Simulation summary

Bi₂HfO₆Sr (R3)
functional: DFT (r2SCAN)
highest polar LO phonon frequency: 634 1/cm

Br₂PdSe₆ (P1̄)
functional: r2SCAN and r2SCAN+rVV10
highest polar LO phonon frequency: 274 1/cm

CH₅FO₄PSc (P2₁2₁2₁)
functional: r2SCAN and r2SCAN+rVV10
highest polar LO phonon frequency: 3665 1/cm

C₂H₃InO₅ (I4̄2d)
functional: r2SCAN and r2SCAN+rVV10
highest polar LO phonon frequency: 3627 1/cm

AlAsIn₂Se₃ (Cm)
functional: r2SCAN and r2SCAN+rVV10
highest polar LO phonon frequency: 429 1/cm

potassium gadolinium double tungstate (C2/c)
functional: r2SCAN and HSE06
highest polar LO phonon frequency: 945 1/cm

lithium hexafluorogermanate (P321)
functional: DFT (r2SCAN)
highest polar LO phonon frequency: 683 1/cm

beta-lithium ferrophosphate
functional: r2SCAN+U and HSE06
highest polar LO phonon frequency: 1160 1/cm

CdCu₂S₂SiTe₂ (C2)
functional: DFT (r2SCAN)
highest polar LO phonon frequency: 483 1/cm

alpha-boron (R3̄m)
functional: DFT (r2SCAN)
highest polar LO phonon frequency: 949 1/cm

wollastonite-1A (calcium metasilicate)
functional: DFT (r2SCAN)
highest polar LO phonon frequency: 1135 1/cm

La3InO6 (Cmc21)
functional: DFT (r2SCAN)
highest polar LO phonon frequency: 610 1/cm

La2OSeF2 (R-3m)
functional: DFT (r2SCAN)
highest polar LO phonon frequency: 536 1/cm

α-cesium fluorosulfite (Pnma)
functional: DFT (r2SCAN)
highest polar LO phonon frequency: 1231 1/cm

thallium(III) iodate (R3̄)
functional: r2SCAN and r2SCAN+rVV10
highest polar LO phonon frequency: 814 1/cm

Ba₄BiInO₈ (Cmmm)
functional: DFT (r2SCAN)
remark: has imaginary modes
highest polar LO phonon frequency: 637 1/cm